Calculated properties

Crystal  System  Theory  Remark  Result
ligand-exchange equilibrium [TaO(C<sub>2</sub>H<sub>4</sub>NO<sub>2</sub>)(OH)<sub>3</sub>]⁻ + C<sub>2</sub>H<sub>5</sub>NO<sub>2</sub> ⇌ [TaO(C<sub>2</sub>H<sub>4</sub>NO<sub>2</sub>)<sub>2</sub>(OH)<sub>2</sub>]⁻ + H<sub>2</sub>O in water  ligand, in any protonation state: glycinate  ωB97M-V/SMD//B3LYP-D4 with 12 explicit outer waters  not checked against measurements, and ωB97M-V/SMD's mean absolute error on binding constants is 2.5 log units  log10(K<sub>eq</sub>) at T = 25 °C 1.8; standard Gibbs energy of reaction (Δ<sub>r</sub>G°) at 25 °C -10.1 kJ/mol
aqueous ligand substitution [Zr(OH)<sub>4</sub>(H<sub>2</sub>O)<sub>2</sub>] + C<sub>3</sub>H<sub>7</sub>NO<sub>2</sub> → [Zr(C<sub>3</sub>H<sub>7</sub>NO<sub>2</sub>)(OH)<sub>4</sub>(H<sub>2</sub>O)] + H<sub>2</sub>O  ligand, in any protonation state: β-alaninate  PBE0-D3(BJ)/SMD//B3LYP-D4 with 12 explicit outer waters  not checked against measurements, and ωB97M-V/SMD's mean absolute error on binding constants is 2.5 log units  log10(K<sub>eq</sub>) at T = 25 °C 4.6
reaction of [Hf(HPO<sub>4</sub>)(H<sub>2</sub>O)<sub>6</sub>]²⁺ with H<sub>3</sub>PO<sub>4</sub> in water to give [Hf(H<sub>2</sub>PO<sub>4</sub>)<sub>2</sub>(H<sub>2</sub>O)<sub>6</sub>]²⁺  ligand, in any protonation state: phosphate  r2SCAN-D4/SMD//B3LYP-D4 with no outer waters  not checked against measurements, and ωB97M-V/SMD's mean absolute error on binding constants is 9.3 log units  log10(K<sub>eq</sub>) at T = 25 °C 7.1
aqueous complex formation ([Zr(OH)<sub>2</sub>(H<sub>2</sub>O)<sub>6</sub>]^2+ + C<sub>2</sub>H<sub>6</sub>O<sub>2</sub> = [Zr(C<sub>2</sub>H<sub>5</sub>O<sub>2</sub>)(OH)(H<sub>2</sub>O)<sub>5</sub>]^2+ + 2 H<sub>2</sub>O)  ligand, in any protonation state: ethylene glycol  DLPNO-CCSD(T)/CBS//B3LYP-D4 plus ωB97M-V/SMD solvation with no outer waters  not checked against measurements, and ωB97M-V/SMD's mean absolute error on binding constants is 9.3 log units  log10(K<sub>eq</sub>) at T = 25 °C 2.1
aqueous ligand substitution [Ru(OH)<sub>4</sub>(H<sub>2</sub>O)<sub>2</sub>] + C<sub>2</sub>H<sub>4</sub>O<sub>2</sub> → [Ru(C<sub>2</sub>H<sub>3</sub>O<sub>2</sub>)(OH)<sub>3</sub>(H<sub>2</sub>O)<sub>2</sub>] + H<sub>2</sub>O  ligand, in any protonation state: acetate  ωB97M-V/C-PCM//B3LYP-D4 with no outer waters  not checked against measurements, and ωB97M-V/SMD's mean absolute error on binding constants is 9.3 log units  log10(K<sub>eq</sub>) at T = 25 °C 5.9
the aqueous equilibrium [Sb(H2PO4)(OH)2(H2O)2] + H3PO4 ⇌ [Sb(H2PO4)2(OH)(H2O)] + 2 H2O  ligand, in any protonation state: phosphate  r2SCAN-D4/SMD//B3LYP-D4 with 12 explicit outer waters  not checked against measurements, and ωB97M-V/SMD's mean absolute error on binding constants is 2.5 log units  log10(K<sub>eq</sub>) at T = 25 °C 1.5
the aqueous equilibrium [Hf(OH)6]²⁻ + C6H5NO2 ⇌ [Hf(C6H4NO2)(OH)5]²⁻ + H2O  ligand, in any protonation state: picolinate  DLPNO-CCSD(T)/CBS//B3LYP-D4 plus ωB97M-V/SMD solvation with no outer waters  not checked against measurements, and ωB97M-V/SMD's mean absolute error on binding constants is 9.3 log units  log10(K<sub>eq</sub>) at T = 25 °C 6.8